First-principles data

1. ordered Sc2Sn0.5Si0.5O2 (Cmmm): HSE06 (remark: doubtful: the cell and its end members may not have kept one structure) energy of mixing ΔE_mix (reference states: Sc2SnO2 and Sc2SiO2, both in space group I4/mmm) 4.026 meV per atom